DFT results

1. Ru(0001) (clean surface), surface Ru atom (bonded to H and 9 Ru, and to 2 C of the adsorbate; 0.1 Å above the adsorbate-free surface's top heavy atom) beside intact adsorbed 3-hexyne, areal coverage of 0.99 per square nanometer: RPBE ΔSCF on r2SCAN+rVV10 geometries (remark: its lab check passed, but had no case like this) core-level Ru 3d5/2 binding energy (from the Fermi level, calibrated to one measured line) 279.81 eV, core-level Ru 3d5/2 binding-energy shift (relative to the substrate's own line) -0.18 eV